Calculations on SiGe (space group P3m1, No. 156) (-1% axial strain in the [0001] direction) with PET-OMAD-S (machine-learned potential) yield a volume of 21.1 Å³ per atom. Calculations on MnSe (space group R-3m, No. 166) (4 GPa) with DFT (PBE) yield a magnetic moment of 0.00 μB per atom. Calculations on HfZrN2 (space group P4/mmm, No. 123) with r2SCAN meta-GGA yield a volume of 11.8 Å³ per atom. Calculations on MoCSi (space group I4mm) (+2% biaxial strain in the (001) plane) with r2SCAN meta-GGA yield a density of states within about 0.2 eV of the Fermi level of 0.672 states/eV per atom and a mean Fermi velocity of 4.307 10⁵ m/s.